{"compound": "wurtzite BeO", "space_group": "P63mc", "system": "B on Be's site next to B on Be's site, charge -1, C1 symmetry, local vibrational mode: the only one, shared by the defect's B and B", "method": "DFT (r2SCAN)", "remark": "its lab check passed, but had no case like this", "ω_harm [cm^-1]": 1225, "harmonic wavenumber ω for the doubly ¹⁰B-substituted defect (¹¹B₂ → ¹⁰B₂) [cm^-1]": 1279}
{"compound": "gaseous Cu(thd)2", "system": "name: bis(2,2,6,6-tetramethyl-3,5-heptanedionato)copper", "method": "ωB97M-V//ωB97X-D3(BJ)", "remark": "a ground state's spin is unsure", "ΔE_relax (cation, neutral geometry → cation geometry) [eV]": -0.42}
{"compound": "interstitial N at the coincidence interface of C54 TiSi2(001) with N-terminated TiN(111)", "system": "one solute atom per 1.38 nm², matched at 7:19 surface cells, rotated by 4.2°, TiN strained by -3.1% and -3.6%, with a the shortest axis and c the longest", "method": "DFT (r2SCAN)", "remark": "not checked against measurements; an idealized interface, with no sites tried inside the TiN", "segregation energy of the most favorable segregation site, with respect to an interstitial site in bulk TiSi2 (negative for binding) [eV]": -1.80}
{"compound": "hexagonal BN", "system": "B monovacancy next to a C-on-N substitution, at the measured lattice, charge -1, spin 1/2, about C1 symmetry, nucleus: B with 2 N at 1.44 to 1.55 Å and 1 C at 1.69 Å, 1.69 Å from the atom with the most spin", "method": "hybrid DFT (HSE06)", "remark": "a lower, rearranged state exists", "CQ(¹¹B) [MHz]": 3.42, "quadrupolar asymmetry parameter ηQ": 0.25, "N↑ − N↓ in the atom's Voronoi cell [electrons]": 0.047, "Ns↑ − Ns↓ in the atom's PAW sphere [electrons]": -0.004, "net p-electron spin within the atom's projector augmented-wave sphere [electrons]": 0.008}